Calculated properties

At the PBEsol on r2SCAN geometries level, an extra Co atom in borophosphosilicate glass with three B and two P to 14 Si (charge -1, Fermi level at mid-gap, mean over cells' lowest sites) (remark: not checked against measurements; the glass is a bond-switching model) shows a solution energy with bulk cobalt as the reference state of 3.81 eV and an incorporation energy relative to an isolated Co atom of -2.01 eV.
According to RPBE on r2SCAN geometries, K substituting for Ti in titanium disilicide in No. 63 (remark: not checked against measurements) has a dissolution energy of K with elemental bulk K and Ti as reference states of 6.10 eV.
According to PBEsol on r2SCAN geometries, chromium incorporated on the aluminum sublattice (Cr(Al)) in cubic Mo3Al in Pm-3n (remark: not checked against measurements) has a dissolution energy of Cr with elemental bulk Cr and Al as reference states of 1.80 eV.
According to r2SCAN+rVV10 on rescaled r2SCAN geometries, interstitial P in TaN in P-62m (most stable site, P taken from P2 gas) (remark: not checked against measurements; the small cell strains the interstitial, raising its energy) has a heat of solution without zero-point correction of 3.71 eV and a solution energy with zero-point vibrational energy (ZPVE) evaluated at the r2SCAN level of 3.78 eV.
According to r²SCAN, Ar at a vacancy trap on the Si sublattice of orthorhombic RhSi in Pnma (Ar next to 6 Rh and 4 Si, including the vacancy's formation, Ar taken from Ar gas, removed Si referred to the pure element) (remark: not checked against measurements) has a heat of solution without zero-point correction of 7.48 eV and a solution energy E_sol including zero-point energy of 7.52 eV.
At the PBEsol on r2SCAN geometries level, Zr on Si's site in TaSi2 in P6222 (rich limits set by the pure elements or spontaneous vacancies, ignoring other compounds) (remark: not checked against measurements) shows a dissolution energy of Zr from bulk Zr (Ta-rich) of 1.28 eV and a dissolution energy of Zr from bulk Zr (Si-rich) of 2.16 eV.
At the PBEsol on r2SCAN geometries level, In interstitial in a-La2O3 (charge 0, mean over cells' lowest sites) (remark: not checked against measurements; a learned potential made the glass; the glass settled further in some cells; charge or spin leaves the guest in some cells; this method may prefer other sites) shows a solution energy with bulk indium as the reference state of 0.64 eV and an incorporation energy relative to an isolated In atom of -2.08 eV.
According to r2SCAN on r2SCAN+rVV10 geometries, one Ne atom in vitreous La2Si2O7 (at one cell's lowest site, centred 2.55 Å from the nearest atom of the undisturbed glass, closest contact Ne to O 2.59 Å) (remark: not checked against measurements; a learned potential made the glass) has an E(host + dissolved gas) − E(host) − E(free gas) of 0.15 eV.